Simulation summary

formula; space group; method; result
YScO2Se; P21/m; r²SCAN; "C11 128 GPa; C12 40.0 GPa; C13 65.6 GPa; C22 188 GPa; C23 68.3 GPa; C33 206 GPa"
Sn2BaO3; C2/c; r²SCAN; "C11 77.0 GPa; C12 27.4 GPa; C13 20.1 GPa; C22 72.7 GPa; C23 40.0 GPa; C33 75.6 GPa"
CaMgPtIn; Amm2; r²SCAN; "C44 33.1 GPa; C55 29.4 GPa; C66 54.6 GPa"
Ba(IO3)2 (barium iodate); C2/c; r²SCAN; "C11 70.3 GPa; C12 20.9 GPa; C13 13.0 GPa; C22 25.7 GPa; C23 12.7 GPa; C33 69.3 GPa"
V2CrAg2S6; C2/m; r²SCAN; "C11 93.9 GPa; C12 20.6 GPa; C13 28.3 GPa; C22 120 GPa; C23 36.9 GPa; C33 172 GPa"
Mn2FeMoO6; P1; r2SCAN+U; "C11 275 GPa; C12 149 GPa; C13 110 GPa; C22 265 GPa; C23 113 GPa; C33 224 GPa"
Zr4Ga3; P6/mmm; r²SCAN; "C11 238 GPa; C12 46.5 GPa; C13 59.7 GPa; C33 235 GPa; C44 83.4 GPa"
Ga5Ru6Mn; Cmmm; r²SCAN; "C44 135 GPa; C55 134 GPa; C66 80.9 GPa"
SnGaPt2; P21/m; r²SCAN; "C11 211 GPa; C12 107 GPa; C13 123 GPa; C22 340 GPa; C23 81.8 GPa; C33 175 GPa"
Mo2Nb2Ta3; R-3m; r²SCAN; "C11 273 GPa; C12 182 GPa; C13 165 GPa; C33 326 GPa; C44 68.7 GPa; C14 -21.4 GPa"
RbCs2Sb2Cl9; P-3m1; r2SCAN+rVV10; "C11 25.0 GPa; C12 10.2 GPa; C13 10.0 GPa; C33 32.2 GPa; C44 8.2 GPa; C14 0.0 GPa"
Al2Pd4Ti3; C2/m; r²SCAN; "C11 238 GPa; C12 140 GPa; C13 97.7 GPa; C22 218 GPa; C23 105 GPa; C33 275 GPa"